formula & case & method & remark & intrinsic-atomic-orbital (IAO) charge of Ga (ground state) [e] \\
\hline
Al$_{0.25}$Ga$_{0.75}$N with SiO$_2$ films on its polar faces & Ga atom (bonded to 3 N at 1.92 to 2.01 Å and 1 O at 2.06 Å; 1.6 Å from the defect's centre; 0.7 Å into the Al0.25Ga0.75N from the interface at the metal face (0001) of Al0.25Ga0.75N) at a Ga dangling bond (backed by three N) with added F (charge 0; at the interface at the metal face (0001) of Al0.25Ga0.75N) in a stack & HSE06 & one small model of the interface; the passivant doesn't stay bonded at the defect; the defect has rebonded away from its first site & 0.99 \\